compound & space group & case & functional & remark & result \\
\hline
NaAgF$_{6}$ & R-3 & - & PET-MAD-S 1.6 (machine-learned potential) & - & ΔH$_{f}$ -1.39 eV atom⁻¹ \\
Ge$_{3}$C & R3m & [11-20] axis strained uniaxially by -0.75% & GGA-PBEsol & doubtful: the average over energy may be far from the value at the Fermi level itself, and can even change the other way & density of states N(E) averaged over approximately E$_{F}$ ± 0.2 eV 0.171 states/eV per atom \\